First-principles data

PBEsol on HSE06 geometries run on β-CSi, missing silicon atom, spin-3/2 defect in the -1 charge state, nearly tetrahedral (Td) symmetry, 3C host (remark: such values missed their lab check; not corrected for spin contamination; values under 150 MHz may be the supercell's) finished: zero-field splitting D (spin-spin part only) = 0.00 MHz, size of the zero-field splitting E (spin-spin part only) = 0.00 MHz